When an Ag interstitial defect in monoclinic YAl3N4 (Cm) (chemically ordered alloy) is calculated with DFT (r2SCAN) (remark: this charge state isn't settled), the nearest-neighbor Ag-N distance (charge state +1) is 2.07 Å and the nearest-neighbor Ag-Al distance (charge state -1) is 2.34 Å.